We ran optB86b-vdW on a bilayer of α-In2Se3-type In2Te3 (fourfold side down) in AbBcA CaAbC stacking (atomic planes listed from the bottom, A/B/C for anions and a/b/c for cations) (remark: not checked against measurements; rough, as the gap is nearly or fully closed; a layer's own planes slip at some shifts, so it may keep its form only by symmetry; a layer's own planes begin to slip between the stable stackings; sensitive to the choice of valence shells) and found that its ΔE vs. AbBcA BcCaB stacking is 21.70 meV per unit cell.
We ran r2SCAN+rVV10 on a bilayer of α-In2Se3-type Al2Te3 (fourfold side down) midway between AbBcA BcCaB and AbBcA CaAbC stacking (sites lettered from the bottom, anions in capitals) (remark: not checked against measurements; rough, as the gap is nearly or fully closed) and found that its ΔE vs. AbBcA BcCaB stacking is 20.02 meV per unit cell, its vertical separation between the closest atomic planes of neighboring layers is 3.704 Å and its potential step (top vacuum minus bottom vacuum) is -2522.1 mV.